DFT results

Crystal, Case, Method, Remark, ΔE‡ to reach the t phase [meV per formula unit]
Y-substituted polar orthorhombic Hf0.5Zr0.5O2 with Y on 12.5% of cation sites and 3.12% of the O sites vacant to compensate it, "film orientation (001), biaxial strain +2%, one Hf14Zr14Y4O62 SQS, switching path: uniform, via tetragonal", r2SCAN+rVV10, not checked against measurements; the tetragonal structure is distorted; the reversed state isn't stable, 22.7